- HBr-modified Si(100) (5.1 HBr nm⁻² added to the bare p(2×2) buckled-dimer surface), recoil ejection of SiH2 from the surface, kick along the outward normal to the group SiH2 as a whole, which has 2 Si-Si bonds to the surface and whose Si lies 2.05 Å below the highest atom, 1.18 nm² cell at 0 K, one trajectory after a recoil of 6.18 eV: r2SCAN molecular dynamics magnetic moment within the SiH2's atomic spheres (at 139.02 fs) 0.00 μB